DFT results

According to r2SCAN ΔSCF on r2SCAN+rVV10 geometries, an O atom (in C12H28HfO4; bonded to C and Hf; O-C 1.41 Å, O-Hf 1.93 Å; one of 2 alike) of reacted Hf(OiPr)4 (split into C9H21HfO3 (on O) and C3H7O (on Si)) on amorphous SiO2 with 4.1 OH groups/nm² (surface concentration Γ = 0.34 nm⁻²) (remark: not checked against measurements; one small patch, and a learned potential made the glass; the surface is metastable, as it has a lower form; other products may be lower) has a core-level O 1s binding-energy shift (relative to O bonded to C and Hf in gaseous Hf(OiPr)4) of -0.16 eV, an initial-state part of the O 1s shift (relative to O bonded to C and Hf in gaseous Hf(OiPr)4) of 0.36 eV and a final-state (screening) part of the O 1s shift (relative to O bonded to C and Hf in gaseous Hf(OiPr)4) of -0.52 eV.